Computed values

At the RPBE level, TlLuSe2 in R-3m (compare: elements) shows an E$_g$ (RPBE) of 1.22 eV.